Simulation summary

HSE06 hybrid DFT predicts that a substitutional Se impurity adjacent to a H interstitial defect (Se(Si)–H(i)) in diamond cubic Si in Fd-3m, #227 (charge 0, spin 1/2, about C3v symmetry, nucleus: Si with 1 H at 1.53 Å and 3 Si at 2.33 Å, 4.59 Å from the atom with the most spin) (remark: the cell is far too small for this state; the isotropic part lacks core polarization) has a weakest principal silicon-29 hyperfine coupling of -32.2 MHz, a ²⁹Si A-tensor principal component of second-largest magnitude of -32.2 MHz and a largest-magnitude principal value of the ²⁹Si hyperfine tensor of -32.3 MHz.